crystal; case; functional; energy of the broken-symmetry S = 0 state relative to the S = 4 state [kJ/mol]; energy gap E(S = 3) − E(S = 4) [kJ mol⁻¹]; energy of the broken-symmetry S = 1 state relative to the S = 4 state [kJ/mol]; energy gap E(S = 2) − E(S = 4) [kJ mol⁻¹]; energy gap E(S = 5) − E(S = 4) [kJ mol⁻¹]; energy gap E(S = 0) − E(S = 4) [kJ mol⁻¹]
gaseous Fe2(iPr-amd)4; from the crystal with space group C2/c, 2 formula units per primitive cell; r2SCAN on an unrelaxed geometry taken from a crystal; 4.0; 115; 117.0; 227; 254; 451